Simulation summary

monoclinic Ni₂Cs₃Cl₈ (C2); r2SCAN+U+rVV10; Fermi-level DOS projected onto Ni 3d orbitals (per eV per Ni atom) 0.85; Fermi-level DOS projected onto Cl 3p orbitals (per eV per Cl atom) 0.36
orthorhombic Ir₆RuFe₅ (Immm), 99Ru Mössbauer spectroscopy; r2SCAN; Ru Mössbauer shift δ (w.r.t. Ru metal) -0.06 mm/s; ruthenium nuclear quadrupole coupling e²Qq 0.18 mm/s; V_zz(Ru) 2.29 ×10²¹ V/m²; asymmetry parameter of the electric field gradient at Ru 0.71
monoclinic Al₂GaLa₂ (C2/m); r2SCAN; Al–Al nearest-neighbor distance 2.54 Å; Ga–Al nearest-neighbor distance 2.54 Å; La–Al nearest-neighbor distance 3.24 Å
Ba3Sr2LaTe6 (C2/m); r2SCAN+rVV10; N(E_F) 0.24 per eV per atom
monoclinic YAgLi₂Br₆ (C2); r2SCAN+rVV10; Bader partial charge averaged over Li sites 0.91 e; Bader partial charge averaged over Ag sites 0.55 e; Bader partial charge averaged over Y sites 2.09 e; Bader partial charge averaged over Br sites -0.74 e
trigonal NiLi₂P₂S₆ (P312); r2SCAN; V_zz(S) 18.7 ×10²¹ V/m²; asymmetry parameter of the electric field gradient at S 0.31; size of the S NMR quadrupolar coupling C_Q 31.3 MHz; highest pure quadrupole resonance frequency of sulfur 15.9 MHz
tetragonal Ir₄NiLa₂Si₃ (P4̄m2); r2SCAN; V_zz(La) 3.22 ×10²¹ V/m²; asymmetry parameter of the electric field gradient at La 0.47; size of the La NMR quadrupolar coupling C_Q 16.0 MHz; highest pure quadrupole resonance frequency of lanthanum 3.36 MHz; V_zz(Ni) 0.00 ×10²¹ V/m²
MgTeO3 (Pnma); r2SCAN; density of states effective mass for electrons 3.4 m_0; CB effective density of states at room temperature 1.6e+20 per cm³; E_CB2 − E_CB1 0.00 eV; hole eff. mass 3.4 m_0; m_dh* 6.4 m_0; effective density of states for holes at room temperature 4.1e+20 per cm³
Sr2Au3 (Immm); r2SCAN; Bader partial charge averaged over Sr sites 1.40 e; Bader partial charge averaged over Au sites -0.93 e
tetragonal CoMnSrAs₂ (I4̄m2); r2SCAN; N(E_F) 0.13 per eV per atom
hexagonal Rh₃LaB₂ (P6/mmm); r2SCAN; optical reflectivity R at 450 nm 44 %; optical reflectivity R at 550 nm 48 %; optical reflectivity R at 633 nm 55 %; optical reflectivity R at 650 nm 56 %
monoclinic Ta₂TiIn₂Se₆ (C2/m); r2SCAN+rVV10; optical reflectivity R at 450 nm 31 %; optical reflectivity R at 550 nm 38 %; optical reflectivity R at 633 nm 42 %; optical reflectivity R at 650 nm 42 %
monoclinic Mn₅Co₂Sr₉O₂₁ (C2/c); r2SCAN+U; theoretical direct band gap 2.51 eV
tetragonal Ir₉Zr₂Mg (P4/mmm); r2SCAN; size of the Zr NMR quadrupolar coupling C_Q 2.20 MHz; highest pure quadrupole resonance frequency of zirconium 0.660 MHz
monoclinic CoNbSc (C2/m); r2SCAN; real part ε_1 of the complex permittivity for 633 nm light 5.7; imaginary relative permittivity (2nk) at 633 nm 25
HfPdGe (P21/m); r2SCAN; Drude plasma frequency 1.72 eV; Fermi velocity v_F (rms) 2.97 ×10⁵ m/s; ρλ 52.7 ×10⁻¹⁶ Ω m²; ω_p,min 1.29 eV; maximum plasma energy ħω_p 2.29 eV; product of resistivity and electron mean free path along the most favourable axis 32.6 ×10⁻¹⁶ Ω m²
monoclinic TaLaSe₃ (C2/m); r2SCAN; optical reflectivity R at 450 nm 31 %; optical reflectivity R at 550 nm 31 %; optical reflectivity R at 633 nm 30 %; optical reflectivity R at 650 nm 29 %
tetragonal In₃AuBa₄ (P4/mmm); r2SCAN; n(In 5p) per atom summed over filled states 2.6; In 5p-band center vs. E_F (occupied states) -1.04 eV
tetragonal NbKFr₂Te₄ (I4̄2m); HSE06; theoretical direct band gap 1.85 eV; theoretical band gap in the presence of spin-orbit coupling 1.69 eV; theoretical lowest direct bandgap including spin-orbit interaction 1.69 eV
monoclinic FrAt₂ (C2/m); HSE06; theoretical direct band gap 1.43 eV; theoretical band gap in the presence of spin-orbit coupling 1.14 eV; theoretical lowest direct bandgap including spin-orbit interaction 1.14 eV
tetragonal Ag₂PdY (I4/mmm); r2SCAN; optical reflectivity R at 450 nm 45 %; optical reflectivity R at 550 nm 50 %; optical reflectivity R at 633 nm 52 %; optical reflectivity R at 650 nm 53 %
K3Ca2MoO6 (C2/m); r2SCAN+U shifted to the HSE06 gap; zero-frequency electronic refractive index 1.95; electronic contribution to the dielectric constant 3.80; 589 nm refractive index 2.04; Δn (long-wavelength limit) 0.097; birefringence at 589 nm 0.214; direct absorption onset at α = 1 μm⁻¹ 2.03 eV
AgNO3 (R-3c); r2SCAN; V_zz(Ag) -1.11 ×10²¹ V/m²; asymmetry parameter of the electric field gradient at Ag 0.00; V_zz(N) -1.47 ×10²¹ V/m²; asymmetry parameter of the electric field gradient at N 0.00; size of the N NMR quadrupolar coupling C_Q 0.724 MHz; highest pure quadrupole resonance frequency of nitrogen 0.543 MHz
orthorhombic Sr₃O₆As (Cmc2₁); r2SCAN shifted to the HSE06 gap; zero-frequency electronic refractive index 1.88; electronic contribution to the dielectric constant 3.54; 589 nm refractive index 2.27; Δn (long-wavelength limit) 0.508; birefringence at 589 nm 1.365; direct absorption onset at α = 1 μm⁻¹ 2.35 eV